Relaxed structures from a DFT study of these cases:
- H2 adsorbed on amorphous Ta2O5 with 4.7 OH per nm², carrying the product of Mo(cht)(CO)3 → Mo(cht)(CO)2* + CO
- the reaction Mo(cht)(CO)2* + H2 → Mo(cht)(CO)2(H2) (which leaves the surface) on amorphous Ta2O5 with 4.7 OH per nm², carrying the product of Mo(cht)(CO)3 → Mo(cht)(CO)2* + CO
- the reaction Mo(cht)(CO)2* + H2 → MoH(CO)2(cht·H)* (with further changes of bonds) on amorphous Ta2O5 with 4.7 OH per nm², carrying the product of Mo(cht)(CO)3 → Mo(cht)(CO)2* + CO
- the reaction Mo(cht)(CO)2* + H2 → Mo(cht)(CO)(H2)* + CO on amorphous Ta2O5 with 4.7 OH per nm², carrying the product of Mo(cht)(CO)3 → Mo(cht)(CO)2* + CO

They can include metastable forms and reference structures, such as a clean host or a free molecule. Learned potentials proposed many of the starting structures, and made any amorphous part.

A slab (C9H20MoO68Ta24), relaxed in r2SCAN+rVV10 with the first 49 atoms held:
122
Lattice="11.1278 0 0 -0.443 11.4116 0 0 0 30" pbc="T T F"
H 3.724 9.519 6
H 2.882 7.387 6.176
O 2.842 9.295 6.318
O 2.924 6.495 6.567
H 0.595 9.244 6.573
H 1.854 0.684 7.546
O 0.745 9.534 7.479
H 6.773 5.905 7.679
O 9.882 7.999 7.74
O 7.698 6.181 7.752
O 4.599 10.292 7.785
O 2.536 0.328 8.125
O 4.84 5.154 8.054
Ta 2.679 9.712 8.248
Ta 3.183 6.081 8.387
O 7.596 0.341 8.471
O 9.711 10.951 8.577
H 5.228 4.592 8.747
O 1.61 5.16 8.701
O 10.525 2.332 8.774
O 10.202 5.142 8.752
Ta 9.133 6.652 8.841
O 3.209 7.957 8.753
Ta 5.841 0.005 9.033
O 1.934 2.64 8.963
Ta 10.502 9.309 9.037
O 4.866 1.625 9.154
Ta 9.224 1.087 9.33
Ta 0.372 3.85 9.551
O 7.918 2.576 9.663
O 1.227 9.526 9.707
Ta 3.028 1.444 9.814
O 8.508 8.423 9.819
O 3.427 10.754 9.916
O -0.254 7.551 10.128
O 3.652 5.792 10.381
O 8.093 5.994 10.474
O 5.946 4.169 10.618
O 5.814 10.594 10.649
Ta 7.89 4.029 10.814
O 9.86 3.814 10.904
O 9.649 0.663 11.041
O 5.704 8.032 10.97
O 10.435 9.963 11.014
O 1.763 1.004 11.234
O 3.557 2.826 11.165
O 1.224 3.877 11.188
Ta 7.494 7.897 11.373
O 2.809 8.551 11.393
Ta 4.326 4.615 11.546
Ta 0.816 8.435 11.564
Ta 4.365 9.524 11.569
Ta 0.226 0 12.221
O 7.678 9.396 12.498
O 3.808 11.225 12.484
O -0.073 2.032 12.595
O 7.991 3.486 12.57
O 1.38 6.809 12.558
Ta 1.916 2.734 12.721
O 1.032 9.993 12.68
O 5.371 5.612 12.802
O 10.31 8.046 12.778
O 2.914 4.641 12.938
Ta 9.978 3.581 13.03
O 9.918 5.418 13.03
O 7.744 6.845 13.017
O 4.773 8.953 13.305
O 1.639 0.864 13.732
O 9.739 10.988 13.67
O 3.505 2.359 13.763
O 0.773 3.944 13.839
O 7.442 0.295 14.138
Ta 3.504 0.39 14.052
Ta 1.783 5.829 14.11
Ta 9.656 7.008 14.145
Ta 8.158 10.18 14.194
Ta 6.5 5.906 14.275
O 9.294 3.218 14.796
O 2.862 7.262 14.815
O 6.389 4.163 14.963
O 0.152 6.496 14.994
O 8.758 8.525 15.007
O 2.99 10.12 14.954
Ta 4.156 8.585 15.129
H 3.2 3.96 15.203
O 8.298 5.767 15.241
O 4.961 0.836 15.305
O 5.549 7.083 15.272
O 6.133 9.676 15.371
O 2.788 4.744 15.601
Ta 6.682 0.483 15.904
Ta 8.018 3.879 16.021
H 6.455 9.191 16.144
O 8.213 10.994 16.139
O 7.31 2.144 16.493
H 8.47 10.479 16.909
O 4.222 8.823 17.017
H 0.504 5.663 17.102
H 4.662 9.588 17.436
O 9.134 4.22 17.517
C 5.335 4.804 17.514
O 6.551 4.775 17.501
H 1.945 7.477 17.574
O 5.814 11.041 17.625
Mo 3.49 4.712 17.715
C 3.98 2.839 17.863
C 1.136 5.526 17.973
H 5.773 0.24 18.2
O 4.326 1.763 18.155
H 0.319 3.621 18.178
C 2.077 6.594 18.189
H 8.946 4.744 18.298
C 1.024 4.323 18.606
H 3.789 7.51 18.993
C 3.181 6.615 19.052
C 3.713 5.541 19.816
C 1.674 3.956 19.91
C 3.163 4.245 19.895
H 1.53 2.889 20.084
H 4.696 5.709 20.241
H 3.779 3.517 20.412
H 1.187 4.482 20.742

A slab (H12O66Ta24), relaxed in r2SCAN+rVV10 with the first 49 atoms held:
102
Lattice="11.1278 0 0 -0.443 11.4116 0 0 0 30" pbc="T T F"
H 3.724 9.519 6
H 2.882 7.387 6.176
O 2.842 9.295 6.318
O 2.924 6.495 6.567
H 0.595 9.244 6.573
H 1.854 0.684 7.546
O 0.745 9.534 7.479
H 6.773 5.905 7.679
O 9.882 7.999 7.74
O 7.698 6.181 7.752
O 4.599 10.292 7.785
O 2.536 0.328 8.125
O 4.84 5.154 8.054
Ta 2.679 9.712 8.248
Ta 3.183 6.081 8.387
O 7.596 0.341 8.471
O 9.711 10.951 8.577
H 5.228 4.592 8.747
O 1.61 5.16 8.701
O 10.525 2.332 8.774
O 10.202 5.142 8.752
Ta 9.133 6.652 8.841
O 3.209 7.957 8.753
Ta 5.841 0.005 9.033
O 1.934 2.64 8.963
Ta 10.502 9.309 9.037
O 4.866 1.625 9.154
Ta 9.224 1.087 9.33
Ta 0.372 3.85 9.551
O 7.918 2.576 9.663
O 1.227 9.526 9.707
Ta 3.028 1.444 9.814
O 8.508 8.423 9.819
O 3.427 10.754 9.916
O -0.254 7.551 10.128
O 3.652 5.792 10.381
O 8.093 5.994 10.474
O 5.946 4.169 10.618
O 5.814 10.594 10.649
Ta 7.89 4.029 10.814
O 9.86 3.814 10.904
O 9.649 0.663 11.041
O 5.704 8.032 10.97
O 10.435 9.963 11.014
O 1.763 1.004 11.234
O 3.557 2.826 11.165
O 1.224 3.877 11.188
Ta 7.494 7.897 11.373
O 2.809 8.551 11.393
Ta 4.31 4.604 11.552
Ta 0.819 8.404 11.568
Ta 4.361 9.532 11.571
Ta -0.198 11.391 12.214
O 1.331 6.797 12.509
O 7.672 9.396 12.497
O 3.806 11.244 12.479
O -0.055 2.018 12.583
O 7.995 3.514 12.585
Ta 1.928 2.745 12.724
O 1.026 9.979 12.697
O 10.257 8.068 12.752
O 2.893 4.659 12.921
O 5.388 5.478 12.888
Ta 10.021 3.589 12.978
O 9.922 5.429 13.01
O 7.705 6.837 13.029
O 4.796 9.002 13.309
O 1.669 0.881 13.745
O 3.549 2.378 13.729
O 9.74 10.989 13.667
O 0.751 3.945 13.808
Ta 3.532 0.434 14.051
Ta 1.761 5.84 14.147
Ta 9.652 7.016 14.118
O 7.429 0.283 14.152
Ta 8.171 10.178 14.189
Ta 6.499 5.904 14.321
O 2.862 7.336 14.682
O 9.363 3.159 14.766
O 0.129 6.536 14.998
O 8.722 8.509 15.003
O 3.01 10.174 14.983
Ta 4.13 8.622 15.122
O 8.337 5.697 15.207
O 5.576 7.135 15.248
O 6.334 4.24 15.272
O 4.976 0.875 15.353
O 6.092 9.711 15.441
H 3.173 4.119 15.577
O 2.59 4.883 15.589
Ta 6.689 0.453 15.923
Ta 8.071 3.799 15.942
O 8.245 10.982 16.128
H 6.399 9.224 16.218
O 7.375 2.108 16.527
H 8.511 10.452 16.883
O 4.151 8.728 17.022
H 4.521 9.45 17.548
O 8.705 4.341 17.636
O 5.868 11.037 17.671
H 9.115 5.181 17.857
H 6.266 0.202 18.44
